{"formula": "RuAl (CsCl prototype) with Al replaced by Cl at the Σ5 [001](210) STGB", "case": "areal solute density 0.84 atoms/nm²", "xc": "DFT (r2SCAN)", "closest Cl-Ru approach [Å]": 2.29, "closest Cl-Al approach [Å]": 2.73, "chlorine solute charge by Bader partitioning [e]": -0.63, "change in grain boundary normal expansion with respect to the clean boundary [Å]": 0.01}